DFT results

When monoclinic HfO2(11-1) contacted by cubic LaSn3(100) is calculated with r2SCAN+rVV10 with HSE06 band edges (remark: this method failed a lab check: a barrier's change between two metals on one substrate), the electron barrier is 1.30 eV and the hole barrier is 4.36 eV. We ran r2SCAN+rVV10 with HSE06 band edges on orthorhombic GeSe(100) contacted by hexagonal VB2(10-11) (remark: this method failed a lab check: a barrier's change between two metals on one substrate) and found that its electron barrier is 0.192 eV and its hole barrier is 1.14 eV. We ran r2SCAN+rVV10 on cubic Pt(111) deposited on rhombohedral RbNdO2(0001) and found that its shortest distance across is 3.41 Å and its interface dipole is 4.11 eV. We ran r2SCAN+rVV10 on Pd(111) on GeO2(0001) (quartz structure) and found that its spacing is 2.73 Å. When P42/mmc PtS(112) on Fd-3m Si(100), fit 3 is calculated with r2SCAN+rVV10, the work of separation is 2.33 J/m², the shortest distance across is 2.19 Å and the interface dipole is 0.691 eV. When orthorhombic SrSi6N8(100) contacted by tetragonal WSi2(001) is calculated with r2SCAN+rVV10 with HSE06 band edges (remark: this method failed a lab check: a barrier's change between two metals on one substrate), the electron barrier is 1.53 eV and the hole barrier is 2.92 eV. We ran r2SCAN+rVV10 on tetragonal ZrAl3(001) deposited on monoclinic Ag2SiS3(001) and found that its shortest distance across is 2.68 Å and its interface dipole is 0.142 eV. When Hf/Si(111) is calculated with r2SCAN, the interface energy is -0.717 J/m². When cubic ZnSe(110) deposited on tetragonal Zn3P2(100), coincidence cell 2 is calculated with r2SCAN+rVV10, the work of separation is 1.26 J/m², the shortest distance across is 2.33 Å and the interface dipole is 0.0962 eV. When trigonal MgBr2(0001) on top of tetragonal BaTiO3(100) is calculated with r2SCAN+rVV10 with HSE06 band edges, the valence offset (film less substrate) is -0.721 eV and the conduction offset (film less substrate) is 1.45 eV. When Ga3O3(PO4) [R3m] is calculated with HSE06, the complexity factor of the electrons in HSE06 is 1, the electron mass in HSE06, in the lightest direction is 0.34 mₑ, the electron mass in HSE06, in the heaviest direction is 0.38 mₑ, the assured complexity factor of the electrons in HSE06 is 1, the assured density-of-states mass of the electrons in HSE06 is 0.36 mₑ and the least vertical distance from the electrons' band to the next, near its edge, in HSE06, up to 5 eV is 4.10 eV. We ran r2SCAN+rVV10 on Pnma Sb2S3(100) on Fm-3m NaCl(100) and found that its work of separation is 0.210 J/m², its shortest distance across is 2.88 Å and its interface dipole is 0.170 eV. We ran r2SCAN+rVV10 with HSE06 band edges on cubic ScPdSb(110) contacted by cubic RuAl(110), coincidence cell 2 (remark: this method failed a lab check: a barrier's change between two metals on one substrate) and found that its electron barrier is 0.486 eV and its hole barrier is -0.0859 eV. When Ti2C [P42/mnm] is calculated with r2SCAN, for its lowest face, the surface energy is 2.29 J/m² and the work function is 3.62 eV. When P42/mnm MgF2(100) on P21/c Bi2O3(010) is calculated with r2SCAN+rVV10 with HSE06 band edges, the valence offset (film less substrate) is -4.59 eV and the conduction offset (film less substrate) is 1.98 eV. When amorphous Si1O1.71N0.19 on 4H-SiC is calculated with r2SCAN (remark: a learned potential made the glass), the insulator density is 2.29 g/cm³ and the insulator's optical permittivity is 2.27. We ran r2SCAN+rVV10 on I41/amd TiO2(101) on I-42d CuGaS2(110) and found that its work of separation is 0.943 J/m², its shortest distance across is 1.89 Å and its interface dipole is -0.157 eV. We ran HSE06 on ordered CdGeAs0.5P1.5 [C2] and found that its complexity factor of the electrons in HSE06 is 0.9, its electron mass in HSE06, in the lightest direction is 0.09 mₑ, its electron mass in HSE06, in the heaviest direction is 0.11 mₑ, its least vertical distance from the electrons' band to the next, near its edge, in HSE06 is 0.52 eV, its assured complexity factor of the electrons in HSE06 is 0.9 and its assured density-of-states mass of the electrons in HSE06 is 0.09 mₑ. We ran r2SCAN on Ti4AlC3 [P63/mmc] and found that its density is 4.38 g/cm³, its energy above competing phases is -2 meV/atom, its cohesive energy is 6.56 eV/atom and its states at Fermi level is 0.23 per eV per atom. We ran r2SCAN on L10 TiGa and found that its net magnetic moment is 0.0 μB/atom. We ran r2SCAN+rVV10 on cubic InP(111)B deposited on rhombohedral Al2O3(0001) and found that its work of separation is 1.20 J/m², its shortest distance across is 2.10 Å and its interface dipole is -0.195 eV. When trigonal CaMg2N2(0001) contacted by trigonal Ta2C(0001) is calculated with r2SCAN+rVV10 with HSE06 band edges (remark: this method failed a lab check: a barrier's change between two metals on one substrate), the electron barrier is 2.66 eV and the hole barrier is 0.644 eV. When Mo(110) on Hf-ended SrHfO3(010) (orthorhombic perovskite structure) is calculated with r2SCAN+rVV10 with HSE06 band edges, the electron barrier is 1.91 eV. When ZrB2/GaAs(100) is calculated with r2SCAN, the interface energy is 1.41 J/m².